Simulation summary

Ca5Ga3 (I4/mcm, No. 140) by r2SCAN (remark: the magnetic order is undecided) => magnetic moment per atom 0.0 μB per atom
CaY2Se2S2 (P2/m, No. 10) by r²SCAN+rVV10 => magnetic moment per atom 0.0 μB per atom
CdSeO4 (Pmn21, No. 31) by r²SCAN+rVV10 => magnetic moment per atom 0.0 μB per atom
Ti2TlC (P63/mmc) by r2SCAN => magnetic moment per atom 0.0 μB per atom
Er3AsS2 (P-3m1, No. 164) by r2SCAN (remark: 4f moments left out) => magnetic moment per atom 0.0 μB per atom
In2Te3 (Imm2, No. 44) by r²SCAN+rVV10 => magnetic moment per atom 0.0 μB per atom
RbSn (I41/acd) by r2SCAN => magnetic moment per atom 0.0 μB per atom
Ca2UO5 (P21/c) by HSEsol => magnetic moment per atom 0.0 μB per atom
filled skutterudite LaPt4Ge12 by r2SCAN => magnetic moment per atom 0.0 μB per atom
Ca3TmRh8 (R3m, No. 160) by r2SCAN (remark: 4f moments left out) => magnetic moment per atom 0.0 μB per atom
antiperovskite La3InN by r2SCAN => magnetic moment per atom 0.0 μB per atom
Mn3PdS6 (R-3, No. 148) by r2SCAN => magnetic moment per atom 0.0 μB per atom